Calculated properties

With r2SCAN+rVV10 with HSE06 band edges, we obtain for a film of CrB4(101) [Pnnm] on ZnS(110) [F-43m], fit 2 (remark: this method failed a lab check: a barrier's change between two metals on one substrate) an n-SBH of 1.22 eV and a p-SBH of 2.19 eV.
Calculations on a film of NiSb2(110) [Pnnm] on K2Te(110) [Fm-3m] with r2SCAN+rVV10 with HSE06 band edges (remark: this method failed a lab check: a barrier's change between two metals on one substrate) yield an n-SBH of 1.11 eV and a p-SBH of 1.67 eV.
With r2SCAN+rVV10 with HSE06 band edges, we obtain for a K2O(110) [Fm-3m]/RbO(011) [Immm] stack a valence band lineup (K2O measured from RbO) of -0.00870 eV and a conduction band lineup (K2O measured from RbO) of -0.292 eV.
Calculations on trigonal Cu2 Mg11 S12 (P-3m1) with r2SCAN meta-GGA yield a calculated Eg^dir of 2.08 eV.
Calculations on a film of Rh(001) on La2SiO5(100) (X1 oxyorthosilicate structure) with r2SCAN+rVV10 with HSE06 band edges yield an n-SBH of 2.96 eV.
Calculations on a BaSe(100) [Fm-3m]/Sr4As2O(001) [I4/mmm] stack with r2SCAN+rVV10 with HSE06 band edges yield a valence band lineup (BaSe measured from Sr4As2O) of -1.07 eV and a conduction band lineup (BaSe measured from Sr4As2O) of -0.150 eV.
With HSE06 with spin–orbit coupling, we obtain for the In0.25Ga0.75N/GaN heterojunction, coherently strained to (0001)-oriented In0.25Ga0.75N a conduction band lineup (GaN measured from In0.25Ga0.75N) of 0.488 eV, a calculated Eg(In0.25Ga0.75N) of 2.26 eV and a calculated Eg(GaN) of 2.83 eV.
Calculations on P-3m1 BaMg2As2(0001) on Fd-3m La2Zr2O7(110) with r2SCAN+rVV10 yield an ideal work of separation (W_sep) of 0.876 J/m2, a d_min (film–substrate) of 1.99 Å and an interfacial dipole shift of 0.821 eV.
With r2SCAN+rVV10 with HSE06 band edges, we obtain for a MgO(100) [Fm-3m]/CdS(100) [F-43m] stack a valence band lineup (MgO measured from CdS) of -0.711 eV and a conduction band lineup (MgO measured from CdS) of 3.87 eV.
Calculations on a film of V(110) on AlF3(11−20) (rhombohedral trifluoride structure) with r2SCAN+rVV10 yield a separation between the metal and substrate slabs of 1.56 Å.
Calculations on In0.3125Ga0.6875As/Al0.625Ga0.375As0.4375Sb0.5625 on In0.375Al0.625As(001) with HSE06 with spin–orbit coupling yield a conduction band lineup (Al0.625Ga0.375As0.4375Sb0.5625 measured from In0.3125Ga0.6875As) of 0.906 eV, a valence band lineup (In0.3125Ga0.6875As measured from Al0.625Ga0.375As0.4375Sb0.5625) of -0.249 eV, a calculated Eg(In0.3125Ga0.6875As) of 0.719 eV and a calculated Eg(Al0.625Ga0.375As0.4375Sb0.5625) of 1.38 eV.
With r2SCAN meta-GGA, we obtain for 4H-ZnS (P63mc) a calculated E_gap of 2.74 eV. In the lab, it shows a band gap of 3.85 eV (4H).